## isolated V⁰–Co⁰ atom pair, head-on impact, CM-frame energies, lowest electronic state obtained
scalar-relativistic MP2 results
remark: not checked against measurements; far from CCSD(T), as second order isn't enough
r_min at 10 eV: 1.194 angstrom
r_min at 30 eV: 1.074 angstrom

## isolated Rb⁰–Pt⁰ atom pair, head-on impact, CM-frame energies, lowest electronic state obtained
scalar-relativistic r2SCAN results
remark: not checked against measurements; lacks spin-orbit coupling, which matters here
r_min at 1 eV: 1.906 angstrom
r_min at 3 eV: 1.815 angstrom
r_min at 10 eV: 1.643 angstrom
r_min at 30 eV: 1.437 angstrom
r_min at 100 eV: 1.182 angstrom

## isolated Cr⁰–Cs⁰ atom pair, head-on impact, CM-frame energies, lowest electronic state obtained
scalar-relativistic PBE0 results
remark: not checked against measurements
r_min at 1000 eV: 0.618 angstrom
r_min at 3000 eV: 0.4411 angstrom

## isolated Cr⁰–Ag⁰ atom pair, head-on impact, CM-frame energies, lowest electronic state obtained
scalar-relativistic ωB97M-V results
remark: not checked against measurements
r_min at 1000 eV: 0.603 angstrom
r_min at 3000 eV: 0.4213 angstrom